OH-covered amorphous SiO2 (4.1 nm⁻²), etch step (*O)3Si(OH) + H2O(g) → (*O)2Si(OH)2 + *OH (H2O breaking the Si-O back bond), initial Si site coordination: 4 O at 1.60/1.63/1.64/1.64 Å, A_cell = 1.45 nm²; r2SCAN+rVV10 (remark: this method missed its lab check on barriers; a higher saddle may lie on the way; one patch of a glass that a learned potential made; one site of one small amorphous model; the surface is metastable, as it has a lower form); activation energy from the adsorbed state 1.59 eV; saddle-point energy relative to the separated reactants 0.93 eV; reverse reaction barrier 1.86 eV
O(2×1)/Mo(110) (θ = 0.50 ML, threefold hollow), reaction NH3 → NH2* + H* (dissociative adsorption), surface supercell of 1.12 nm²; RPBE//r2SCAN+rVV10 (remark: r2SCAN+rVV10 missed its lab check on barriers); activation energy from the adsorbed state 1.10 eV; ΔETS with reactants at infinite separation as reference 0.57 eV; Ea,rev 0.57 eV
bare C54-TiSi2(001), reaction Hf(NEtMe)4 → C12H31HfN4* + H* (by C-H scission, with further changes of bonds; Hf(NEtMe)4 = tetrakis(ethylmethylamido)hafnium), 1.57 nm² cell; r2SCAN+rVV10 (remark: this method missed its lab check on barriers; includes a rearrangement of the surface; other bonds change too; the slab has a lower form); activation barrier from the adsorbed state 1.17 eV
amorphous Ta2O5 with 4.7×10¹⁴ OH/cm², reaction AcOH → OAc* + H* (by O-H scission; AcOH = acetic acid), supercell area of 1.27 nm²; HSE06-D3(BJ)//r2SCAN+rVV10 (remark: r2SCAN+rVV10 missed its lab check on barriers; one patch of a glass that a learned potential made; the slab has a lower form); activation barrier from the adsorbed state 0.44 eV; ΔE‡ relative to the separated reactants -1.07 eV
clean (100)-oriented TiN surface, reaction Zr(NMe2)4 → C8H23N4Zr* + H* (by C-H scission, on the surface's metal atoms; Zr(NMe2)4 = tetrakis(dimethylamido)zirconium), supercell area of 1.16 nm²; r2SCAN+rVV10 (remark: this method missed its lab check on barriers; crowded by its periodic images); activation barrier from the adsorbed state 0.89 eV; ΔE‡ relative to the separated reactants -2.29 eV
(0001) surface of β-Si3N4 covered with NH2 (6.0 nm⁻²) and NH (6.0 nm⁻²), reaction N-SiH2I* + H → N-SiH2* + HI (ligand's removal by a hydrogen atom; following N-H* + SiH2I2 → N-SiH2I* + HI; the grafted Si is bonded to one NH of the surface), simulation cell of area 1.50 nm²; HSE06-D3(BJ)//r2SCAN+rVV10 with a ωB97M-V cluster correction (remark: not checked against measurements; the saddle may be that of another motion); activation energy from the adsorbed state 0.18 eV; saddle-point energy relative to the reactant asymptote 0.15 eV; Ea,rev (from adsorbed products) 0.07 eV; effective barrier with desorption included (largest climb from any state to a later one along the reaction path) 0.45 eV
Si(111) terminated with one H per outermost Si atom, etch step H2O2(g) → H2O (near the surface, with no covalent bond to it) + O (on its neighbour Si and the site's own Si), with the surface's Si-Si (the named bond) parted (the first reaction of H2O2 near the Si-Si back bond of (*Si)3SiF), cell area 1.15 nm²; RPBE//r2SCAN+rVV10 (remark: r2SCAN+rVV10 missed its lab check on barriers; another bond may react more easily); activation energy from the adsorbed state 0.85 eV; saddle-point energy relative to the separated reactants 0.95 eV; reverse reaction barrier 4.85 eV; overall energy barrier (largest energy rise from any state to any later state) 0.95 eV
amorphous Al2O3 with 7.2×10¹⁴ OH/cm², reaction Si2H6 → SiH2(SiH3)* + H*, supercell area of 1.11 nm²; r2SCAN+rVV10 (remark: this method missed its lab check on barriers; a lower path may exist; includes a surface proton's move; one patch of a glass that a learned potential made; the saddle may be that of another motion; the slab has a lower form); activation barrier from the adsorbed state 1.43 eV
otherwise bare Si(001)-2×1 with one C atom in the nearest like top site that isn't bonded to the site, reaction GeH3* → GeH2* + H* (decomposition of an adsorbed fragment; the group's H moves to a surface Si atom that is three or more bonds from its site, and its Ge atom bonds to a surface Si atom that is bonded to its site) at the two atoms of one dimer (Si-GeH3 and Si-H), surface supercell of 2.36 nm²; r2SCAN+rVV10 (remark: this method missed its lab check on barriers; a bare dimer is flat rather than buckled in some state; a higher saddle may lie on the way; a spin crossing wasn't calculated; a structure isn't fully relaxed); forward activation energy 0.71 eV; Ea,rev 0.79 eV
germanium (100) surface in the 2×1 reconstruction with one bromine atom at each end of every dimer, etch step (*Ge)2GeBr2 + HF(g) → (*Ge)GeBr2F + *GeH (HF breaking the Ge-Ge back bond; once the site has reacted with 1 Br2), in-plane cell area of 1.28 nm²; rev-vdW-DF2//r2SCAN+rVV10 (remark: r2SCAN+rVV10 missed its lab check on barriers; a barrierless path may exist; a higher saddle may lie on the way; includes the strain of a crowded layer; other bonds change too; the saddle covers only a later part of the step); activation energy from the adsorbed state 0.71 eV; saddle-point energy relative to the separated-reactant asymptote 0.52 eV; overall activation energy (maximum energy increase from any state to any subsequent state) 0.71 eV
fluorinated anatase TiO2(001), with 4.7 terminal F per nm², etch step HBr(g) → Br (on 1 Ti) + H (on 1 O) (HBr splitting its H-Br bond, starting over Ti and O), cell area 1.28 nm²; HSE06-D3(BJ)//r2SCAN+rVV10 (remark: not checked against measurements; a higher saddle may lie on the way; the saddle covers only a later part of the step); activation energy from the adsorbed state 0.38 eV; saddle-point energy relative to the separated reactants 0.01 eV; overall energy barrier (largest energy rise from any state to any later state) 0.38 eV
bare monoclinic HfO2(-111), etch step CF3I(g) → CF3 (on 1 Hf and 1 O) + I (on 2 Hf) (CF3I breaking its C-I bond), 1.31 nm² cell; ωB97M-V//r2SCAN+rVV10 (remark: not checked against measurements); activation energy from the adsorbed state 2.23 eV; saddle-point energy relative to the separated reactants 1.50 eV; reverse reaction barrier 4.70 eV; overall energy barrier (largest energy rise from any state to any later state) 2.23 eV
hydrogen-terminated Si(001)-2×1 surface, reaction GaCl3(g) + H* → GaCl2* + HCl(g) (exchange with a surface group; the two bonds swap partners) at a surface Ge atom next to Ge, surface supercell of 2.36 nm²; RPBE//r2SCAN+rVV10 (remark: not checked against measurements); activation energy from the adsorbed state 1.13 eV; ΔETS with reactants at infinite separation as reference 1.21 eV; activation energy of the reverse reaction starting from the adsorbed products 0.78 eV; overall reaction barrier, maximum energy rise from any state to a subsequent state, including product desorption 1.21 eV
0.50 ML O/W(110) in the (2×1) phase (3-fold hollow sites), reaction HfCp(NMe2)3 → C11H22HfN3* + H* (by C-H scission, on the surface's metal atoms; HfCp(NMe2)3 = (cyclopentadienyl)tris(dimethylamido)hafnium), supercell area of 1.13 nm²; optB88-vdW//r2SCAN+rVV10 (remark: r2SCAN+rVV10 missed its lab check on barriers; crowded by its periodic images); activation barrier from the adsorbed state 1.07 eV; ΔE‡ relative to the separated reactants -0.69 eV
bare (0001) face of ruthenium, reaction EtI → I* + C2H5* (EtI = iodoethane), supercell area of 1.01 nm²; RPBE//r2SCAN+rVV10 (remark: r2SCAN+rVV10 missed its lab check on barriers); activation barrier from the adsorbed state 0.19 eV; ΔE‡ relative to the separated reactants -0.21 eV
clean GaN(000-1)-2×2 with Ga adatoms, reaction Ga(CH3)3(g) → Ga(CH3)2* + CH3* (dissociative adsorption; Ga(CH3)2 goes to the N rest atom and CH3 to the Ga adatom) at an adatom and the nearest rest atom (bare Ga and bare N), 1.05 nm² cell; ωB97M-V//r2SCAN+rVV10 (remark: r2SCAN+rVV10 missed its lab check on barriers); activation energy from the adsorbed state 0.03 eV; ΔETS with reactants at infinite separation as reference -2.44 eV; Ea,rev 1.41 eV
uncovered MgO (100) crystal face, etch step Cl2(g) → Cl (on 1 Mg) + Cl (on 1 O) (Cl2 breaking its Cl-Cl bond), in-plane cell area of 1.41 nm²; RPBE//r2SCAN+rVV10 (remark: not checked against measurements; a lower path may exist); activation energy from the adsorbed state 1.09 eV; saddle-point energy relative to the separated-reactant asymptote 0.80 eV; Ea,rev 0.23 eV
unterminated a-InGaZnO4 slab, etch step Cl2(g) → Cl (on 1 O) + Cl (on 1 Zn) (Cl2 breaking its Cl-Cl bond), in-plane cell area of 1.16 nm²; r2SCAN+rVV10 (remark: not checked against measurements; no saddle was found; one patch of a glass that a learned potential made; the barrier from the intact adsorbed state is unknown); E_act (measured from the beginning of the reaction pathway) 0.00 eV
AlN(10-10), with one NH2 on each top Al and one H on each top N, reaction N-H* + N-AlCl2* → (N)2AlCl* + HCl (later ligand exchange; following N-H* + AlCl3 → N-AlCl2* + HCl; the grafted Al is bonded to one N and two NH2 of the surface), 0.93 nm² cell; HSE06-D3(BJ)//r2SCAN+rVV10 (remark: r2SCAN+rVV10 missed its lab check on barriers; may be largely strain; other bonds change too; the saddle may be that of another motion); forward activation energy 1.96 eV; activation energy of the reverse reaction starting from the adsorbed products 0.38 eV; overall reaction barrier, maximum energy rise from any state to a subsequent state, including product desorption 3.25 eV